First-principles data

rhombohedral ordered Mg0.5Zn0.5O [R-3m, rhombohedral], (0001)-plane biaxial strain: -1.2% by PBEsol → lowest optical phonon at the zone centre (negative if imaginary) 169.6 cm⁻¹, mean electronic relative permittivity 3.990, long-wavelength refractive index (mean over directions) 1.998, birefringence (extraordinary less ordinary index) -0.005
trigonal Mg3Hg3S5Se [P3m1, trigonal] by PET-OMat-S (machine-learned potential) → lowest optical phonon at the zone centre (negative if imaginary) 19.57 cm⁻¹
ZrWSe4 [Pc] by GFN1-xTB (tight binding) (remark: doubtful: it relaxed to a cell whose proportions differ from the given one's by over 8%) → lowest optical phonon at the zone centre (negative if imaginary) 57.24 cm⁻¹
MgGeN2 [R3m], +1.6% biaxial strain in the (0001) plane, other dimensions held by MACE-MPA-0+D3(BJ) (machine-learned potential) → lowest optical phonon at the zone centre (negative if imaginary) 149.6 cm⁻¹
tetragonal ordered InP0.5As0.5 [P-4m2, tetragonal], (100)-plane biaxial strain: +2% by LDA → lowest optical phonon at the zone centre (negative if imaginary) 60.86 cm⁻¹
orthorhombic WRe [Cmmm, orthorhombic], (100)-plane biaxial strain: +1% by PBE → lowest optical phonon at the zone centre (negative if imaginary) 89.60 cm⁻¹
tetragonal ScHfCu2 [P4/mmm, tetragonal] by LDA → lowest optical phonon at the zone centre (negative if imaginary) 117.8 cm⁻¹
rhombohedral InAlAsSb [R3m, rhombohedral], lattice fixed to that of GaAlAsSb by SevenNet-l3i5 (machine-learned potential) → lowest optical phonon at the zone centre (negative if imaginary) 32.52 cm⁻¹
anatase-type SnO2 [I41/amd] by PBEsol → lowest optical phonon at the zone centre (negative if imaginary) 144.7 cm⁻¹
trigonal MgCd2ZnO4 [P3m1, trigonal] by SevenNet-0+D3(BJ) (machine-learned potential) → lowest optical phonon at the zone centre (negative if imaginary) 40.93 cm⁻¹
NiCoAl2 [P4/mmm] by PBEsol → lowest optical phonon at the zone centre (negative if imaginary) 186.6 cm⁻¹
orthorhombic NbMoSi4 [Cmmm, orthorhombic] by PBEsol → lowest optical phonon at the zone centre (negative if imaginary) 182.2 cm⁻¹
cubic ordered Ge0.125Si0.875 [P-43m, cubic], (001)-plane biaxial strain: -1.5% by PBEsol → lowest optical phonon at the zone centre (negative if imaginary) 104.2 cm⁻¹
orthorhombic Mn2FeCo [Pmm2, orthorhombic] by PET-OMat-S (machine-learned potential) → lowest optical phonon at the zone centre (negative if imaginary) 153.0 cm⁻¹
tetragonal RuCu [P4/mmm, tetragonal] by r²SCAN → lowest optical phonon at the zone centre (negative if imaginary) 155.0 cm⁻¹
MoSe2, atomically thin sheet, uniaxial Δa/a0 = +1%, with a the shortest lattice vector by SCAN → lowest optical phonon at the zone centre (negative if imaginary) 171.4 cm⁻¹